Simulation summary

1. Al2PBi in P3m1, +0.8% isotropic strain within the (11-20) plane: DFT (PBEsol) a-axis lattice constant 4.180 Å, c 20.74 Å, crystallographic density Dx 4.699 g/cm^3, nearest-neighbor distance averaged over all atoms 2.491 Å, shortest P–neighbor distance in the first coordination shell 2.377 Å, longest P–neighbour distance in the first coordination sphere 2.505 Å